Ga2PAs (space group Pmc21), (110) surface, 6.9 Å film by PET-MAD-S 1.6+D3(BJ) (machine-learned potential) -> surface formation energy 0.80 J/m2
(100) orthorhombic Si5CGe4 surface (space group Imm2), 7.5 Å film by DFT-PBE -> work function 4.61 eV
alpha-quartz SiO2 (space group P3221), (0001) surface, 9.1 Å film by TPSS (remark: doubtful: it includes the strain energy of another functional's geometry) -> surface formation energy 2.38 J/m2 [lab value: SiO2 (quartz, P3121): mean surface energy 0.78 J/m² (powder)]
SnGeO4 (space group Cmmm) by HSE06@PBE -> computed band gap 2.34 eV
(010) orthorhombic tungsten molybdenum silicide WMoSi4 surface (space group Cmmm), 15.6 Å film by DFT-PBEsol -> electronic DOS in a window of about ±0.2 eV centered on the Fermi energy 0.317 states/eV per atom
TiSiC2 (space group Cm), Sb substituting for Si (site 4 of 5), 20% Sb by HSE03 (remark: doubtful) -> total magnetization of the cell 0.250 Bohr magnetons, largest local spin magnetic moment μ_spin 0.132 Bohr magnetons
(100) MnP-type nickel monogermanide surface, 8.0 Å film by DFT (LDA) -> surface formation energy 2.33 J/m2
orthorhombic hafnium zirconium oxide HfZr3O8 (space group Pmm2), neutral vacancy on the oxygen sublattice (V_O) (site 4 of 6), 24-atom cell by DFT-PBE -> computed largest energy gap near the Fermi level 2.514 eV, computed energy separation between the highest filled and lowest empty states 0.984 eV